Simulation summary

Task: estimate the r2SCAN+rVV10 result for the (1 0 0) facet of Cd (space group I4/mmm) (13.4 Å film).
Answer: D(E) averaged from about 0.2 eV below to about 0.2 eV above E$_F$ 0.327 states/eV per atom

Task: estimate the PBEsol result for the (010) surface of FeNiB2 (space group Amm2) (4.3 Å film).
Answer: D(E) averaged from about 0.2 eV below to about 0.2 eV above E$_F$ 0.762 states/eV per atom, spin polarization near E$_F$ -27.41 % and maximum local spin moment 1.879 Bohr magnetons

Task: estimate the PBE result for ordered W$_{0.5}$Mo$_{1.5}$N (space group Imm2).
Answer: D(E) averaged from about 0.2 eV below to about 0.2 eV above E$_F$ 0.543 states/eV per atom

Q: What does r2SCAN give for the (11-20) surface of L11 NiCu (space group R-3m) (6.2 Å film)?
A: The D(E) averaged from about 0.2 eV below to about 0.2 eV above E$_F$ is 0.815 states/eV per atom, the spin polarization near E$_F$ is -70.02 % and the maximum local spin moment is 0.806 Bohr magnetons.

Q: What does vdW-DF-cx give for rutile CrO$_2$ (space group P4$_2$/mnm)?
A: The D(E) averaged from about 0.2 eV below to about 0.2 eV above E$_F$ is 0.234 states/eV per atom, the spin polarization near E$_F$ is 100 % and the maximum local spin moment is 2.053 Bohr magnetons.

Q: What does PBE give for the (0 0 1) facet of NbTa$_2$C$_3$ (space group Immm) (9.5 Å film)?
A: The D(E) averaged from about 0.2 eV below to about 0.2 eV above E$_F$ is 0.405 states/eV per atom.

Task: estimate the r2SCAN result for the (11$\bar{2}$0) facet of AlCo$_2$ (space group P$\bar{3}$m1) (7.9 Å film).
Answer: D(E) averaged from about 0.2 eV below to about 0.2 eV above E$_F$ 0.496 states/eV per atom, spin polarization near E$_F$ -23.33 % and maximum local spin moment 2.129 Bohr magnetons

Task: estimate the PBE result for the (11-20) surface of Hf2Zr2CN3 (space group R3m) (8.1 Å film).
Answer: D(E) averaged from about 0.2 eV below to about 0.2 eV above E$_F$ 0.414 states/eV per atom

Q: What does r2SCAN give for MoPt2-type VPt2 (space group Immm)?
A: The D(E) averaged from about 0.2 eV below to about 0.2 eV above E$_F$ is 0.666 states/eV per atom and the average v$_F$ is 4.813 10⁵ m/s.

Q: What does LDA give for the (1 0 0) facet of Al$_5$GaAs$_6$ (space group C2/m) (6.7 Å film) (remark: doubtful)?
A: The D(E) averaged from about 0.2 eV below to about 0.2 eV above E$_F$ is 0.197 states/eV per atom.

Task: estimate the WC result for a sheet of WZrPdS$_6$ (space group Cm) (2 layers).
Answer: D(E) averaged from about 0.2 eV below to about 0.2 eV above E$_F$ 0.191 states/eV per atom

Q: What does WC give for a (100) film of SnSb (about 15 Å thick, with Pb for the outermost Sn) (remark: doubtful: the average over energy may be far from the value at the Fermi level itself, and can even change the other way)?
A: The D(E) averaged from about 0.2 eV below to about 0.2 eV above E$_F$ is 0.445 states/eV per atom.